## NiSrAsH (P4/nmm, No. 129)
r2SCAN results
states at the Fermi level: 0.42 per eV per atom

## NaCsN4 (I41/amd, No. 141)
r2SCAN results
states at the Fermi level: 0.33 per eV per atom

## Au2Ca3Si3 (Cmcm, No. 63)
r2SCAN results
states at the Fermi level: 0.34 per eV per atom

## YSc5P6 (C2/m)
r2SCAN results
states at the Fermi level: 0.10 per eV per atom

## InBaGe2 (Pnma, No. 62)
r2SCAN results
states at the Fermi level: 0.42 per eV per atom

## Cu4TmBa2O8 (Cmmm, No. 65)
r2SCAN results
states at the Fermi level: 0.15 per eV per atom

## Hf5Sn3S (P63/mcm)
r2SCAN results
states at the Fermi level: 0.38 per eV per atom

## Cu2BSe3 (Cmc21, No. 36)
r2SCAN results
states at the Fermi level: 0.61 per eV per atom